Relaxed structures from a DFT study of the gas-phase ligand exchange TiH3F + BH3 → TiH4 + BH2F

They can include metastable forms and fragments. Learned potentials proposed many of the starting structures.

The reactants' complex (1 B, 1 F, 6 H and 1 Ti atoms, singlet), relaxed in ωB97X-D3(BJ):
9
pbc="F F F"
Ti -0.025 -0.91 0.086
F 1.288 -2.024 -0.249
H 1.165 0.551 -0.426
H -0.515 -1.176 1.665
H -1.333 -1.389 -0.842
B 0.125 1.188 -0.142
H -0.761 0.616 -0.841
H -0.155 0.776 1.021
H 0.21 2.367 -0.271
